Computed values

Within TASK, an unsaturated bond on a C atom bonded to three Si atoms, close to the interface of SiO2 on the polar faces of 4H-SiC, model 3 (0.9 Å inside 4H-SiC from interface 2, SiO2/4H-SiC on the (000-1) C face) (remark: one site in one model; the same calculation in HSE06 failed its lab check) is found to have a position of the 0/-1 charge transition level relative to the valence-band maximum of 4H-SiC of 1.38 eV.